Computed values

## clean (110)-oriented NiAl surface, surface Ni atom (bonded to H, 6 Al and 4 Ni; 0.2 Å below the adsorbate-free surface's top heavy atom; one of 2 alike) beside reacted SiH(NMe2)3 (split into C6H18N3Si (on Al and Ni) and H (on Ni)), coverage = 1.08/nm2
RPBE ΔSCF on r²SCAN+rVV10 geometries results
remark: its lab check passed, but had no case like this; other products may be lower
core-level Ni 2p3/2 binding energy (from the Fermi level, calibrated to one measured line): 852.74 eV
core-level Ni 2p3/2 binding-energy shift (relative to the substrate's own line): -0.14 eV

## methyl-functionalized amorphous SiO2 (model of SiOCH) with 2.8 Si-CH3/nm² and 1.4 OH/nm², reaction O-[C3H9Si]* + Ru(EtCp)(dmpd) → O-Ru(EtCp)* + [C3H9Si]dmpd (Ru(EtCp)(dmpd) = (2,4-dimethylpentadienyl)(ethylcyclopentadienyl)ruthenium) at a full inhibitor layer of (dimethylamino)trimethylsilane (bound by SiMe3(NMe2) + H* → SiC3H9* + C2H7N; 0.7 per nm²), lateral cell area: 1.45 nm²
r²SCAN+rVV10 results
remark: not checked against measurements; one patch of a glass that a learned potential made; the slab may have a lower form
transition-state energy (relative to the separated reactants): 2.53 eV
activation barrier (from the adsorbed state): 3.23 eV
reaction energy (from the separated reactants to the adsorbed products): 1.19 eV
reaction energy (from the separated reactants to the separated products): 2.95 eV

## Hf0.5Zr0.5O2, polar orthorhombic phase (Pca21), (001) film, +1% biaxial strain, Hf16Zr16O64 SQS cell, homogeneous polarization switching via Pbcm with O crossing the cation planes
r²SCAN+rVV10 results
mean travel of the anions relative to the cations: 0.703 Å
effective charge of an anion over its travel: -2.06 e

## benzaldehyde adsorbed on bare Ru(0001), non-dissociative adsorption, θ = 0.99 nm⁻²
rev-vdW-DF2 results
shortest bond from adsorbate C to surface Ru: 2.14 Å